Computed values

hexagonal AsLaPd (P63/mmc) by r2SCAN -> unit cell dimension a 4.407 angstrom, lattice parameter c 8.006 angstrom, D_calc 7.898 g/cm3, mean nearest-neighbor separation 2.775 angstrom